Calculated properties

formula & functional & remark & result \\
\hline
2D heterostructure W0.5Mo0.5Se2/WTeS & r2SCAN+rVV10 with HSE06 band edges & this method failed a lab check: barrier for holes & valence-band offset (WTeS minus W0.5Mo0.5Se2) -0.577 eV \\
2D heterostructure GaS/MgAl2S4 & r2SCAN+rVV10 with HSE06 band edges & this method failed a lab check: barrier for holes & valence-band offset (MgAl2S4 minus GaS) 0.877 eV \\
2D heterostructure W0.75Mo0.25Se2/WSSe & r2SCAN+rVV10 with HSE06 band edges & this method failed a lab check: barrier for holes & valence-band offset (WSSe minus W0.75Mo0.25Se2) 0.102 eV \\
2D heterostructure MoSTe/WSSe & r2SCAN+rVV10 with HSE06 band edges & this method failed a lab check: barrier for holes & valence-band offset (WSSe minus MoSTe) -0.444 eV \\
2D heterostructure GeBi2Te4/SnSe2 & r2SCAN+rVV10 with HSE06 band edges & this method failed a lab check: barrier for holes & valence-band offset (SnSe2 minus GeBi2Te4) -1.002 eV \\
2D heterostructure WS2/SnSe & r2SCAN+rVV10 with HSE06 band edges & this method failed a lab check: barrier for holes & valence-band offset (SnSe minus WS2) 1.082 eV \\
2D heterostructure In2Se3-tet/SnSb2Te4 & r2SCAN+rVV10 with HSE06 band edges & this method failed a lab check: barrier for holes & valence-band offset (SnSb2Te4 minus In2Se3-tet) 0.490 eV \\
2D heterostructure WSTe/HfSeS & r2SCAN+rVV10 with HSE06 band edges & unreliable, as it has next to no gap; this method failed a lab check: barrier for holes & valence-band offset (HfSeS minus WSTe) -1.275 eV \\